DFT results

According to PBE, Rh2CdPbGe2 [Cm] (remark: doubtful: the cell and its end members may not have kept one structure) has an energy of mixing from Rh2CdPb3 and Rh2CdGe3 in the Fmm2 structure of 44.82 meV/atom.